DFT results

Q: What does PBEsol+D3(BJ) give for Sn_In (site 3 of 5) in indium gallium phosphide (In5Ga2P7) [P1] (substitution level 1/10) (remark: doubtful: it includes the strain energy of another functional's geometry)?
A: The substitution energy is 1.0 eV.

Task: estimate the SOGGA result for Fe5Co3 intermetallic [R-3m].
Answer: density of states within about 0.4 eV of the Fermi level 0.647 states/eV per atom, spin polarisation near the Fermi level -38.97 % and largest spin moment on one atom 2.727 μB

Q: What does LDA (VWN) give for Pt3Sn intermetallic [P6_3/mmc]?
A: The density of states within about 0.2 eV of the Fermi level is 0.601 states/eV per atom.

Q: What does r2SCAN-L give for a 2D sheet of indium gallium selenide (InGa3Se4) [P2/m] (layer count 2)?
A: The electron affinity is 3.9 eV.

Task: estimate the optB88-vdW result for Zr_La (next to 4 Al and 4 Mg) in MgLa3Al2 intermetallic [P-3m1] (substitution level 1/18).
Answer: density of states within about 0.4 eV of the Fermi level 0.775 states/eV per atom

Q: What does MS0 give for W_Co in cobalt metal (Co) [Fm-3m] (substitution level 1/27) (remark: doubtful)?
A: The net spin moment of the cell is 41.49 μB.

Q: What does r²SCAN give for v_Fe^{0} (site 1 of 2) in MnFe6Ga intermetallic [P-6m2] (supercell size: 24 atoms)?
A: The density of states within about 0.4 eV of the Fermi level is 0.726 states/eV per atom, the spin polarisation near the Fermi level is -51.78 %, the net spin moment of the cell is 53.7 μB and the largest spin moment on one atom is 3.505 μB.

Q: What does GGA-PBEsol give for Hg2Mg7ZnSe2Te8 [Cm]?
A: The mean distance from Zn to its 4 nearest neighbours is 2.620 Å and the mean distance from Mg to its 4 nearest neighbours is 2.744 Å.